{"compound": "one N atom replacing one O atom in amorphous Ga-Zn oxide (Ga:Zn atomic ratio 2:1)", "system": "in place of an O atom that had two Ga neighbors at 1.83 and 1.94 Å and one Zn neighbor at 2.09 Å", "method": "HSE06 (relaxed in HSE06)", "remark": "a learned potential made the glass; not checked against measurements, and a related check on crystals missed; the RPA puts such levels lower in energy; one site in one model; includes a lasting rearrangement of the glass", "transition level ε(-1/+1) measured down from the CBM [eV]": 1.59}
{"compound": "amorphous InGaZnO_x (In/Ga/Zn molar ratio 1/2/1)", "system": "In atom (bonded to 5 O at 2.07 to 2.19 Å), quenched structure 2, no defects", "method": "r2SCAN with semicore states", "remark": "such values missed their lab check, which had only other elements; a learned potential made the glass", "¹¹⁵In NQCC (C_Q) [MHz]": -239}
{"compound": "gas-phase reaction BiH2(OSiMe3) → BiH + SiMe3(OH)", "method": "transition-state theory on CCSD(T)//PBE0-D3(BJ)", "remark": "not checked against measurements; the products need a change of spin", "common logarithm of the unimolecular rate coefficient in the high-pressure limit (s⁻¹), 200 °C": -4.1, "common logarithm of the unimolecular rate coefficient in the high-pressure limit (s⁻¹), 300 °C": -1.1, "common logarithm of the unimolecular rate coefficient in the high-pressure limit (s⁻¹), 400 °C": 1.1}
{"compound": "step SiCl* + H* → HCl* + Si* on the (110) facet of W", "method": "optB88-vdW//rev-vdW-DF2", "remark": "the same calculation in rev-vdW-DF2 missed its lab check; only an estimate, as no saddle converged", "E_act vs. separately adsorbed reactants [eV]": 2.33}
{"compound": "(110)-oriented Mo with a (2×1) superstructure of O in threefold hollows (one O per two surface Mo atoms)", "system": "reaction BuSH → SBu* + H* (by S-H scission, on the surface's metal atoms; BuSH = butanethiol), cell footprint 1.12 nm²", "method": "r2SCAN+rVV10", "remark": "this method missed its lab check on barriers", "reaction barrier from the adsorbed state [eV]": 0.36, "E_TS − E(separated reactants) [eV]": -1.09}
{"compound": "aqueous Ga(OH)2(H2O)-AsH2 + OH⁻ reaction (Ga–As cleavage, GaAs cluster model)", "system": "hydrolytic pathway, 1 M etchant, 3 added explicit waters", "method": "r2SCAN-D4/SMD//B3LYP-D4", "remark": "this method missed its lab check; the change with temperature is unreliable; the metal has fewer neighbors than in many solids, so may react far more easily than its film; the metal may hold too few waters; ωB97M-V's barriers on metals are below measured ones", "log10 of the per-bond transition state theory rate in s⁻¹ at 80 °C in 1 M etchant": 0.9}
{"compound": "gas-phase dissociative electron attachment e⁻ + RhCp(PH3) → RhCp⁻ + PH3", "method": "B2GP-PLYP-D3(BJ)//ωB97X-D3(BJ)", "remark": "not checked against measurements; a ground state's spin is unsure", "thermochemical threshold at 0 K [eV]": 1.07}
{"compound": "NbSi2 (niobium disilicide)", "space_group": "P6222", "system": "point defect O_i", "method": "PBEsol", "remark": "not checked against measurements", "defect formation energy relative to the lowest-energy O site at the Nb-rich limit where a native defect becomes spontaneous [eV]": 0.28, "defect formation energy relative to the lowest-energy O site at the Si-rich limit where a native defect becomes spontaneous [eV]": 1.12, "E_f − E_f,min for O sites at mid-range chemical potentials [eV]": 0.00}
{"compound": "N2H4 on the (101) face of low-cristobalite SiO2 bearing 4.9 single silanol groups per nm²", "system": "coverage 0.61 × 10¹⁴ cm⁻², molecular state", "method": "HSE06-D3//r2SCAN+rVV10", "remark": "the same calculation in r2SCAN+rVV10 missed its lab check", "E_slab+ads − E_slab − E_ads,free [eV]": -0.91}
{"compound": "amorphous In-Zn oxide (In:Zn = 2:1)", "system": "O atom (bonded to 3 In; 3.14 Å from the defect) at interstitial H (charge +1; as a hydroxyl; nearest metals In at 2.6 Å, Zn at 2.6 Å, In at 2.7 Å, In at 3.1 Å and In at 3.2 Å)", "method": "LAK on r2SCAN geometries", "remark": "such values missed their lab check; a learned potential made the glass; includes a lasting rearrangement of the glass", "¹⁷O quadrupolar coupling constant C_Q [MHz]": -4.16}
{"compound": "decomposition of chemisorbed or physisorbed HCO to surface-bound CH and O on Al/Ir-terminated IrAl(110)", "method": "rev-vdW-DF2", "d(C–O) at the transition state for the bond being cleaved [angstrom]": 1.81, "magnitude of the TS imaginary frequency with the slab atoms held fixed [cm-1]": 472, "q_ads(TS), net Bader charge [e]": -1.33, "zero-point energy correction to the forward activation energy [eV]": -0.07}
{"compound": "Li7Ge2", "space_group": "Cmmm", "system": "r2SCAN structure, axes c < a < b", "method": "r2SCAN", "ρλ along the a axis at constant λ [×10⁻¹⁶ Ω m²]": 63.2, "(ρ₀λ)_b, constant mean free path [×10⁻¹⁶ Ω m²]": 152, "resistivity–mean free path product for transport along c, constant-λ approximation [×10⁻¹⁶ Ω m²]": 26.1, "constant-mean-free-path ρλ (harmonic mean over the three principal axes) [×10⁻¹⁶ Ω m²]": 49.4}
{"compound": "the coincidence interface of Mo(110) with Ti(0001)", "system": "matched at 15:14 surface cells, rotated by 0.4°, Ti strained by 1.4% and -0.6%", "method": "r2SCAN+rVV10", "remark": "the same calculation in r2SCAN missed its lab check; an idealized interface; the partner has distorted", "work of adhesion, W_ad [J m-2]": 5.33}
{"compound": "gas-phase reaction Al(CH3CH(CH3)O)(CH3)2 + B(OH)(OSiH3)2 → Al(OB(OSiH3)2)(CH3)2 + CH3CH(CH3)OH", "system": "second reactant: a molecular model of boron's hydroxyl; surface modeled: silica", "method": "ωB97M-V//ωB97X-D3(BJ)", "remark": "not checked against measurements; the pair has a much lower bound form, so the molecule may stay on the site instead; the new group bends back onto the metal, which a surface may not allow", "Δ_rH(298 K) [kJ/mol]": -13.3, "Gibbs free energy change for the reaction at 100 °C and 1 bar [kJ/mol]": -6.9, "Gibbs free energy change for the reaction at 200 °C and 1 bar [kJ/mol]": -5.8, "Gibbs free energy change for the reaction at 300 °C and 1 bar [kJ/mol]": -4.7, "Gibbs free energy change for the reaction at 400 °C and 1 bar [kJ/mol]": -3.7}
{"compound": "zincblende indium phosphide", "space_group": "F-43m", "system": "point defect H_i, spin-polarized, total moment 1 μB at charge state 0 and 0 μB at charge state -1, not the lowest-energy structure but a metastable one at charge state 0", "method": "HSE06", "remark": "one charge is never the lowest (negative U)", "acceptor ionization energy (-1/0) [eV]": 0.53, "transition level ε(-1/0) measured down from the CBM [eV]": 0.82}
{"compound": "AlOs", "space_group": "Pm-3m", "system": "chemical (antisite) disorder, chemical long-range order 0.00 on a scale from 0 for random to 1 for ordered", "method": "PBEsol", "remark": "run without spin, though such a defect may be magnetic; the lattice partly rebuilt itself on relaxing; a cell changed shape, which a film might not allow", "electronic density of states at the Fermi energy, N(E_F) [states/(eV atom)]": 0.59, "energy per atom relative to the perfect crystal [eV atom⁻¹]": 0.230}
{"compound": "orthorhombic yttrium fluoride", "space_group": "Pnma", "system": "point defect Ge_Y, using elemental reference phases for the atomic chemical potentials", "method": "rev-vdW-DF2 with HSE06 band edges", "remark": "not checked against measurements", "formation energy with the Fermi level at midgap [eV]": 8.34, "lowest-formation-energy charge state at midgap [e]": -1}
{"compound": "cubic boron arsenide", "system": "point defect Be_B, 1E20 defects/cc, defect charge -1, free-carrier scattering off", "method": "r2SCAN + T-matrix and Boltzmann transport", "remark": "this method missed its lab check on dopants that give free carriers", "lattice thermal conductivity at 300 K with defect scattering from the mass difference only [W m-1 K-1]": 1440, "lattice thermal conductivity at 300 K with defect scattering from force-constant changes only [W m-1 K-1]": 303}
{"compound": "CH2NCH2CH2N on the Al/Ni-terminated (110) surface of NiAl", "method": "rev-vdW-DF2", "shortest adsorbate-to-substrate C–Al bond distance [angstrom]": 2.03, "shortest adsorbate-to-substrate N–Al bond distance [angstrom]": 1.90, "shortest adsorbate-to-substrate N–Ni bond distance [angstrom]": 1.99, "longest C-N bond length in the adsorbate [angstrom]": 1.48, "adsorbate C–C bond length [angstrom]": 1.53}
{"compound": "wurtzite-type AlN with charge-balanced vacancy concentrations of 2.08% on the cation sublattice and 2.08% on the N sublattice", "system": "monodomain state, Al47N47 cell at its equilibrium lattice parameters", "method": "PBEsol", "elastic stiffness constant C11 [GPa]": 343, "elastic stiffness constant C12 [GPa]": 130, "elastic stiffness constant C13 [GPa]": 101, "elastic stiffness constant C33 [GPa]": 313, "elastic stiffness constant C44 [GPa]": 102}
{"compound": "4H-silicon carbide", "space_group": "P63mc", "system": "point defect B_C, quasi-cubic C site, spin moment 1 μB in charge state 0 and 0 μB in charge state -1", "method": "r2SCAN", "remark": "such values missed their lab check", "PL band width W(0 K) for electron capture by the 0 state [eV]": 0.39}
{"compound": "amorphous In-Ga-Zn oxide (In:Ga:Zn = 1:3:6)", "system": "Zn atom (bonded to 5 O; 3.63 Å from the defect) at an O vacancy holding one H (charge -1; as H on metal; the missing O was bonded to 1 In, 1 Ga and 2 Zn; nearest metals Ga at 1.9 Å, Zn at 2.0 Å, Zn at 2.3 Å, In at 2.9 Å and Zn at 3.5 Å)", "method": "HSE06 on r2SCAN geometries", "remark": "such values missed their lab check; a learned potential made the glass; it may ionize in a larger cell; metals trap two of the electrons, and in HSE06 such forms are almost never as stable as charge +1", "C_Q(⁶⁷Zn) [MHz]": 12.8}
{"compound": "gaseous Hf(NMe2)3(NEtMe)", "system": "name: tris(dimethylamido)(ethylmethylamido)hafnium", "method": "binary-encounter-Bethe (BEB) theory on Hartree-Fock orbitals with an ωB97M-V threshold", "remark": "not checked against measurements; Hartree-Fock's electronic state may differ from DFT's", "maximum total electron-impact ionization cross section [Å²]": 38.3, "electron ionization (EI) cross-section peak energy [eV]": 76}
{"compound": "gas-phase reaction Hf(NEtMe)4 → Hf(NHMe)(NEtMe)3 + C2H4", "method": "transition-state theory on PBE0-D3(BJ)", "remark": "not checked against measurements", "common logarithm of the unimolecular rate coefficient in the high-pressure limit (s⁻¹), 200 °C": -17.0, "common logarithm of the unimolecular rate coefficient in the high-pressure limit (s⁻¹), 300 °C": -11.8, "common logarithm of the unimolecular rate coefficient in the high-pressure limit (s⁻¹), 400 °C": -8.1}